* orthorhombic HfO2 (space group Pca2_1), La_{Hf}-Sr_{Hf} associate: HSE06 (remark: the host may rearrange around La_Hf–Sr_Hf(0)) net spin moment (charge 0) 1 μB
* β-Si3N4, Hf_{Si}-O_{i} associate: HSE06 net spin moment (charge 0) 0 μB, net spin moment (charge -2) 0 μB